Simulation summary

WC-type niobium(III) nitride by rev-vdW-DF2 -> enthalpy of formation -1.42 eV per atom [observed: NbN (phase not stated): formation enthalpy = -237.7 kJ/mol, or -1.232 eV/atom (298 K)]
La₃Y₃Mg₂InAl₃ in Imm2 by r²SCAN -> enthalpy of formation -0.38 eV per atom
LiZnAs in P4/nmm by r²SCAN -> enthalpy of formation -0.56 eV per atom
CuAl in Amm2 by SevenNet-l3i5 (machine-learned potential) -> enthalpy of formation -0.05 eV per atom [observed: CuAl (C2/m): formation enthalpy = -9.8 kcal/mol (298 K)]
ZrVInC in P-3m1 by r2SCAN+D3(BJ) -> enthalpy of formation -0.60 eV per atom
HfZr₂BC in C2/c by PET-OMAD-S (machine-learned potential) -> enthalpy of formation -0.58 eV per atom
V₅Pt in Cmmm by r²SCAN -> enthalpy of formation -0.32 eV per atom
Hf₃TeSe₂H₃I₃ in Cm by r2SCAN+D3(BJ) -> enthalpy of formation -1.10 eV per atom